- Li₃CuAl₂O₄F₂ (space group R-3m, no. 166): r2SCAN meta-GGA ΔEf -2.82 eV atom⁻¹
- Th₂MoO₅ (thorium molybdenum oxide) (space group I4/m, no. 87): HSE06 hybrid DFT calculated smallest direct gap 1.45 eV